First-principles data

With HSE06 on r2SCAN geometries, we obtain for wurtzite CdSe (P63mc) with I on 6.25% of the Se sites (1.1×10²¹ cm⁻³) (periodic array of neutral dopants, at the undoped r2SCAN+rVV10 lattice, no spin-orbit coupling) (remark: this method missed its lab check) a Fermi level position with respect to the valence band edge (EF − Ev) of 3.023 eV, a doping-induced increase in optical bandgap of 1.529 eV, an electron Drude effective mass of 0.438 m_0 and an unscreened plasma frequency of 1.86 eV. With DFT (r2SCAN), we obtain for hexagonal GaN (P63mc) with Ti substituting for 6.25% of the Ga atoms (2.7×10²¹ cm⁻³) (periodic array of neutral dopants, at the undoped r2SCAN lattice, site symmetry m, no spin-orbit coupling) (remark: the same calculation in HSE06 missed its lab check; another form is close in energy, and other methods may prefer it; the band is ill-defined, so it's taken as rigid; dopant states pin the Fermi level, so the carrier count is an estimate) a Fermi level position with respect to the valence band edge (EF − Ev) of 3.168 eV and a doping-induced increase in optical bandgap of 0.910 eV. With LAK on r2SCAN geometries, we obtain for ZnO (space group P63mc) with 2.08% Ce occupancy of the Zn sites (8.8×10²⁰ Ce atoms per cm³) (periodic array of neutral dopants, at the undoped r2SCAN lattice, site symmetry m, no spin-orbit coupling) (remark: the same calculation in HSE06 missed its lab check; another form is close in energy, and other methods may prefer it; the relaxation didn't fully converge) a Fermi level position with respect to the valence band edge (EF − Ev) of 2.518 eV, a doping-induced increase in optical bandgap of 1.171 eV, an electron Drude effective mass of 0.458 m_0 and an unscreened plasma frequency of 1.63 eV. With LAK on r2SCAN geometries, we obtain for Zn2SnO4 (P4122) with 3.12% of the Zn atoms replaced by In (7.7×10²⁰ cm⁻³) (periodic array of neutral dopants, site beside 6 O, at the undoped r2SCAN lattice, site symmetry 2, no spin-orbit coupling) (remark: the same calculation in HSE06 missed its lab check; another form is close in energy, and other methods may prefer it) a Fermi level position with respect to the valence band edge (EF − Ev) of 3.169 eV, a doping-induced increase in optical bandgap of 0.899 eV, an electron Drude effective mass of 0.399 m_0 and an unscreened plasma frequency of 1.63 eV. With TASK on r2SCAN geometries, we obtain for Hf-doped α-Ga2O3 (R-3c) with 6.25% of the Ga sites substituted (2.6×10²¹ cm⁻³) (periodic array of neutral dopants, at the undoped r2SCAN lattice, no spin-orbit coupling) (remark: the same calculation in HSE06 missed its lab check) a Fermi level position with respect to the valence band edge (EF − Ev) of 6.387 eV, an electron Drude effective mass of 0.595 m_0 and an unscreened plasma frequency of 2.45 eV. With DFT (r2SCAN), we obtain for the P-4m2 phase of GaAlAs2 in which sulfur substitutes for 6.25% of the arsenic atoms (1.4×10²¹ dopants per cm³) (ordered alloy, periodic array of neutral dopants, at the undoped r2SCAN lattice, no spin-orbit coupling) (remark: the same calculation in HSE06 missed its lab check; the sampled k-points may miss some valleys) a Fermi level position with respect to the valence band edge (EF − Ev) of 1.959 eV, a doping-induced increase in optical bandgap of 0.463 eV, an electron Drude effective mass of 0.386 m_0 and an unscreened plasma frequency of 2.21 eV. With TASK on r2SCAN geometries, we obtain for Se_P-doped InAlP2 (P-4m2) at 3.12% site fraction, 6.8×10²⁰ Se/cm³ (ordered alloy, periodic array of neutral dopants, at the undoped r2SCAN lattice, no spin-orbit coupling) (remark: the same calculation in HSE06 missed its lab check; the sampled k-points may miss some valleys) a Fermi level position with respect to the valence band edge (EF − Ev) of 2.719 eV, an electron Drude effective mass of 0.457 m_0 and an unscreened plasma frequency of 1.43 eV. Calculations on bismuth-doped Si3Ge (P-4m2) containing 3.8×10²⁰ cm⁻³ of substitutional Bi_Ge (3.12% of that sublattice) (ordered alloy, periodic array of neutral dopants, at the undoped r2SCAN lattice, no spin-orbit coupling) with DFT (r2SCAN) (remark: the same calculation in HSE06 missed its lab check; the Fermi level is uncertain; the sampled k-points may miss some valleys) yield a Fermi level position with respect to the valence band edge (EF − Ev) of 0.768 eV.